Within DFT (PBEsol), the neutral point defect Ta_{W} (next to 8 W) in W8Ta (I4/mmm) (27-atom supercell, Ta-rich conditions) is found to have a ΔEf of -0.41 eV.

Within TASK, Sn2HfS6 (P-3m1) is found to have a theoretical maximum bandgap in the neighbourhood of the Fermi energy of 1.993 eV and a theoretical energy separation between the highest filled and lowest empty states of 1.993 eV.

Within r2SCAN+D3(BJ), Sn2TaS3TeSe2 (Cm) is found to have a V/N of 25.3 Å³ per atom.

Within BEEF-vdW, a thin film exposing the (110) face of ZnAgAu2 (thickness ≈ 10 Å) (remark: doubtful) is found to have a work function Φ of 4.72 eV.